Simulation summary

| crystal | space group | system | theory | remark | result |
|---|---|---|---|---|---|
| rutile TiO2 | - | Au(Ti) center, net spin 1 μB at charge 0 and 0 μB at charge -1, in a metastable form at charge 0 and -1 | DD-r2SCAN | one charge is never the lowest (negative U); depends on the cell's size; a lower state was found | transition level ε(-1/0) measured from the VBM 1.76 eV; transition level ε(-1/0) measured down from the CBM 1.72 eV |
| alpha-Al2O3 | R-3c, no. 167 | Zn(Al)–C(Al) center, charge -1, spin 1/2, about C1 symmetry, nucleus: Al with 6 O at 1.75 to 2.12 Å, 3.09 Å from the atom with the most spin | PBEsol on HSE06 geometries | the isotropic part lacks core polarization | isotropic component of the aluminum-27 hyperfine interaction 23.0 MHz; axial part b of the aluminum-27 hyperfine interaction (A∥ = A_iso + 2b) 1.68 MHz |
| hydroxylated rutile-SnO2(110) carrying 4.7 terminal OH nm⁻² and 4.7 bridging OH nm⁻² | - | reaction O-H* + SnMe4 → O-SnMe3* + CH4 (first ligand exchange), 1.29 nm² cell | r2SCAN+rVV10 | sensitive to the slab's thickness | zero-point energy correction to the activation energy from the adsorbed state -0.15 eV; zero-point energy correction to the transition-state energy relative to the separated reactants -0.15 eV; ΔZPE_ads before reaction 0.00 eV; ΔE_ZPE of the overall reaction, from separated reactants to separated products -0.06 eV |
| hydroxyl-terminated monoclinic HfO2 (-111) (terminal OH: 2.3 nm⁻², bridging OH: 2.3 nm⁻², H2O: 2.3 nm⁻²) | - | surface O atom (bonded to 3 Hf, and to Ta of the adsorbate; 1.2 Å below the adsorbate-free surface's top heavy atom) beside the adsorbed product of the step O-H* + Ta(NMe2)5 → O-Ta(NMe2)4* + HNMe2, coverage 0.76 per nm² | r2SCAN ΔSCF on r2SCAN+rVV10 geometries | its lab check passed, but had no case like this; the product may have lower forms | binding energy Eb of the oxygen 1s level with respect to the vacuum level of the surface without adsorbates (calibrated to one measured line) 534.79 eV; ΔBE(O 1s) vs. the substrate peak 0.05 eV; O 1s initial-state shift vs. the substrate line 0.29 eV; final-state (screening) contribution to the O 1s binding energy shift from the substrate line -0.24 eV |